First-principles data

DFT-PBEsol gives Ag2B2Te2SSe (space group C2) (remark: doubtful) an average electronic part of the relative permittivity of 10.91 and an orientationally averaged refractive index in the long-wavelength limit of 3.302.
r²SCAN+D4 predicts that ordered InTe0.5S0.5 (space group Pmn2_1) (+1% uniaxial deformation along [001]) has an average electronic part of the relative permittivity of 10.02 and an orientationally averaged refractive index in the long-wavelength limit of 3.165.
DFT (r2SCAN) gives Ca4NPTe (space group Cmcm) an average electronic part of the relative permittivity of 6.809 and an orientationally averaged refractive index in the long-wavelength limit of 2.609.
r²SCAN+D3(BJ) predicts that magnesium orthostannate (space group Cmc2_1) has an average electronic part of the relative permittivity of 3.508 and an orientationally averaged refractive index in the long-wavelength limit of 1.873.
SOGGA11 gives AuSc3O6 (space group P-1) an average electronic part of the relative permittivity of 5.729 and an orientationally averaged refractive index in the long-wavelength limit of 2.393.
r²SCAN+D3(BJ) gives ordered Mg0.125Zn0.875O (space group P3m1) ((0001) biaxial strain, ε = +1.5%) an average electronic part of the relative permittivity of 4.068 and an orientationally averaged refractive index in the long-wavelength limit of 2.017.
DFT-PBEsol gives VLiTe2 (space group P6_3/mmc) (remark: doubtful) an average electronic part of the relative permittivity of 20.21 and an orientationally averaged refractive index in the long-wavelength limit of 4.496.
N12 predicts that Ba3AsCl3 (space group Pm-3m) (remark: doubtful) has an average electronic part of the relative permittivity of 4.753 and an orientationally averaged refractive index in the long-wavelength limit of 2.180.
SG4 gives Cd3BeS2Se2 (space group R3m) (remark: doubtful) an average electronic part of the relative permittivity of 6.776 and an orientationally averaged refractive index in the long-wavelength limit of 2.603.
DFT (r2SCAN) predicts that AlZn2AgSe2S2 (space group Fmm2) has an average electronic part of the relative permittivity of 5.863 and an orientationally averaged refractive index in the long-wavelength limit of 2.421.
AK13 predicts that Cu2CaSiS4 (space group I-42m) has an average electronic part of the relative permittivity of 5.470 and an orientationally averaged refractive index in the long-wavelength limit of 2.339.
DFT-PBEsol predicts that Pb2O3 (space group P21/c) (at 8 GPa) (remark: doubtful) has an average electronic part of the relative permittivity of 7.871 and an orientationally averaged refractive index in the long-wavelength limit of 2.805.
PBEsol+U gives NaCd2GaO4 (space group I-42m) (remark: doubtful) an average electronic part of the relative permittivity of 4.657 and an orientationally averaged refractive index in the long-wavelength limit of 2.158.
DFT-PBEsol gives GaAl2SbAs2 (space group P1) (remark: doubtful) an average electronic part of the relative permittivity of 11.84 and an orientationally averaged refractive index in the long-wavelength limit of 3.441.
DFT-PBEsol gives NbNO (space group C2/m) an average electronic part of the relative permittivity of 9.004 and an orientationally averaged refractive index in the long-wavelength limit of 3.001.
DFT-PBEsol predicts that ordered Mg0.5Hg0.25Zn0.25Te (space group Pmm2) ((100) biaxial strain, ε = -0.8%) (remark: doubtful) has an average electronic part of the relative permittivity of 8.155 and an orientationally averaged refractive index in the long-wavelength limit of 2.856.
DFT-PBEsol gives Bi2CaS4 (space group Cmcm) (remark: doubtful) an average electronic part of the relative permittivity of 12.07 and an orientationally averaged refractive index in the long-wavelength limit of 3.475.
DFT (r2SCAN) predicts that cesium dichlorobromide (space group P6_3/mmc) has an average electronic part of the relative permittivity of 2.290, an orientationally averaged refractive index in the long-wavelength limit of 1.513 and a Δn (n_e − n_o) of 0.407.
DFT-PBEsol predicts that Al2CuSe3I (space group Cm) (at 8 gigapascals) (remark: doubtful) has an average electronic part of the relative permittivity of 7.470 and an orientationally averaged refractive index in the long-wavelength limit of 2.733.
DFT-PBEsol gives ordered NaAl0.5Ga0.5Se2 (space group I-4) an average electronic part of the relative permittivity of 5.261, an orientationally averaged refractive index in the long-wavelength limit of 2.294 and a Δn (n_e − n_o) of 0.001.
DFT-PBEsol predicts that PbC2N2S2 (space group C2/c) has an average electronic part of the relative permittivity of 5.709 and an orientationally averaged refractive index in the long-wavelength limit of 2.389.
DFT-PBEsol predicts that ScPS2Se2 (space group C2) (remark: doubtful) has an average electronic part of the relative permittivity of 7.971 and an orientationally averaged refractive index in the long-wavelength limit of 2.823.
AM05 predicts that Cs3TeO4H (space group P-43m) (remark: doubtful) has an average electronic part of the relative permittivity of 2.877 and an orientationally averaged refractive index in the long-wavelength limit of 1.696.
DFT-PBEsol predicts that ordered Mg0.4Zn0.6S0.2Te0.8 (space group R3m) ((11-20) plane strained biaxially by +1.5%, remaining dimensions unchanged) (remark: doubtful) has an average electronic part of the relative permittivity of 7.362 and an orientationally averaged refractive index in the long-wavelength limit of 2.713.
DFT-PBEsol predicts that cadmium silicon phosphide chalcopyrite (remark: doubtful) has an average electronic part of the relative permittivity of 11.08 and an orientationally averaged refractive index in the long-wavelength limit of 3.328. Experimentally, it has a refractive index of 3.379 (at 632.8 nm, along c, 300 K).
DFT-PBEsol gives Li2RbPSe2S2 (space group Fmm2) an average electronic part of the relative permittivity of 4.662 and an orientationally averaged refractive index in the long-wavelength limit of 2.159.
DFT (r2SCAN) predicts that HgSb2Se2Cl2 (space group C2/m) (remark: doubtful) has an average electronic part of the relative permittivity of 7.994 and an orientationally averaged refractive index in the long-wavelength limit of 2.827.
DFT-PBEsol predicts that Sr3BaSbBr5 (space group Imm2) ((010) plane strained biaxially by -2.4%, remaining dimensions unchanged) (remark: doubtful) has an average electronic part of the relative permittivity of 4.606 and an orientationally averaged refractive index in the long-wavelength limit of 2.146.
DFT-PBEsol predicts that ordered Mg0.5Cd0.5S0.5Se0.5 (space group P3m1) ((0001) biaxial strain, ε = +2%) (remark: doubtful) has an average electronic part of the relative permittivity of 5.525 and an orientationally averaged refractive index in the long-wavelength limit of 2.351.